| compound | symmetry | case | theory | elastic strain energy [meV/atom] | uniaxial stress (+ tensile, − compressive) [GPa] |
|---|---|---|---|---|---|
| tetragonal IrAl2 | P4/mmm | uniaxially strained by +1.5% along [110], zero transverse strain | MACE-MPA-0 (machine-learned potential) | 2.615 | 3.225 |